crystal	symmetry	case	theory	remark	result	measured
TaMoC2	P-6m2	-	DFT-PBEsol	without LO-TO splitting	top optical phonon 731 cm-1	-
CdGePAs	R3m	(11-20) surface, 6.1 Å film	DFT-PBEsol	-	mean distance to the nearest neighbour 2.411 Å; distance between the film's outermost nuclei 4.951 Å; shortest distance between two atoms 2.326 Å	-
silicon carbide (SiC)	No. 166	(11-20) slab, 9.3 Å film	DFT-PBE	-	work function 4.82 eV	SiC (phase not stated): work function = 3.5 eV (apparent (Richardson) work function, thermionic emission)
BaPtSi3	I4mm	(100) surface, 6.6 Å film	DFT-r2SCAN	-	work function 3.68 eV	-
Mg2H2O3	No. 164	two-dimensional (2D) nanosheet, 2 layers	optB88-vdW	-	ionization energy 4.14 eV	-
InAlO3	R32	W substituting for In, 1 in 8	vdW-DF-cx	doubtful: it includes the strain energy of another functional's geometry	substitution energy 1.69 eV	-
Ta2Se5	No. 12	-	PBE+D3(BJ)	-	volume 21.5 Å³/atom	-
BeGeAs2	No. 160	-	DFT-r2SCAN	doubtful: it includes the strain energy of another functional's geometry	energy of formation -0.19 eV/atom	-
Al2Ni2CoTi	No. 38	(010) slab, 6.1 Å film	EAM (force field)	doubtful: the cell's symmetry or starting geometry may have kept it from a lower structure	surface energy 1.40 J/m2	-
Al2InTlBr8	No. 2	-	PET-OMat-S (machine-learned potential)	doubtful: it includes the strain energy of another functional's geometry	energy of mixing from TlAlBr4 and InAlBr4 in the C2/m structure 0.227 meV/atom	-
W3Ag	Pm-3m	(111) surface, 4.6 Å film	DFT-PBEsol	-	work function 4.86 eV	-
beta-lithium gallium oxide	-	(100) slab, 13.5 Å film	LAK	-	electron affinity 3.44 eV	-
Ni2PtCo2Fe5	No. 99	-	SevenNet-0 (machine-learned potential)	-	bulk modulus 132 GPa	-
GaAl3O6	No. 8	-	AM05	-	volume 9.8 Å³/atom	-
AlInPAs	No. 160	-	PBE+rVV10L	-	calculated band gap 0.90 eV	-
Si9C	No. 44	(100) slab, 5.5 Å film	DFT (LDA)	-	work function 4.48 eV	-